{"compound": "Cd2 S1 Se1", "system": "atomically thin sheet", "method": "DFT (LDA)", "lowest q = 0 optical phonon frequency ν_opt (minus sign if imaginary) [cm^-1]": 53.61}
{"compound": "Ti8Co3Ag", "space_group": "P4/mmm", "method": "PET-OMat-S (machine-learned potential)", "lowest q = 0 optical phonon frequency ν_opt (minus sign if imaginary) [cm^-1]": 51.39}
{"compound": "tetragonal Cu2 Ge1 Sb2", "space_group": "I4̄2d, tetragonal", "method": "PET-OMat-S (machine-learned potential)", "lowest q = 0 optical phonon frequency ν_opt (minus sign if imaginary) [cm^-1]": -72.10}
{"compound": "monoclinic Hf1 Ni1 Si3", "space_group": "P2/m, monoclinic", "method": "SevenNet-l3i5 (machine-learned potential)", "lowest q = 0 optical phonon frequency ν_opt (minus sign if imaginary) [cm^-1]": -31.74}
{"compound": "hexagonal close-packed lutecium", "system": "+1.5% uniaxial strain along [11-20], other dimensions held", "method": "SevenNet-l3i5 (machine-learned potential)", "lowest q = 0 optical phonon frequency ν_opt (minus sign if imaginary) [cm^-1]": 57.62}
{"compound": "monoclinic Al1 W5", "space_group": "C2/m, monoclinic", "method": "DFT (PBEsol)", "lowest q = 0 optical phonon frequency ν_opt (minus sign if imaginary) [cm^-1]": 116.4}
{"compound": "monoclinic Ge3 La4 Se3 Y2", "space_group": "C2/m, monoclinic", "method": "PET-OMat-S (machine-learned potential)", "lowest q = 0 optical phonon frequency ν_opt (minus sign if imaginary) [cm^-1]": 84.91}
{"compound": "tetragonal Ag1 Fe1 Rh2", "space_group": "P4/mmm, tetragonal", "method": "DFT (PBEsol)", "remark": "not the ground state", "lowest q = 0 optical phonon frequency ν_opt (minus sign if imaginary) [cm^-1]": 104.7}
{"compound": "triclinic C₉H₅F₃MoO₃", "space_group": "P1, triclinic", "method": "r2SCAN+D3(BJ)", "lowest q = 0 optical phonon frequency ν_opt (minus sign if imaginary) [cm^-1]": 37.90}
{"compound": "orthorhombic copper silver sulfide", "space_group": "Cmcm, orthorhombic", "system": "-2% biaxial strain in the (001) plane", "method": "DFT (PBEsol)", "lowest q = 0 optical phonon frequency ν_opt (minus sign if imaginary) [cm^-1]": 34.95}
{"compound": "tetragonal Ni6 Pt1 W1", "space_group": "P4/mmm, tetragonal", "method": "PET-OMat-S (machine-learned potential)", "lowest q = 0 optical phonon frequency ν_opt (minus sign if imaginary) [cm^-1]": 102.1}
{"compound": "tetragonal Cu1 Mg5 Rh1", "space_group": "P4/mmm, tetragonal", "method": "PET-OMAD-S (machine-learned potential)", "lowest q = 0 optical phonon frequency ν_opt (minus sign if imaginary) [cm^-1]": 70.67}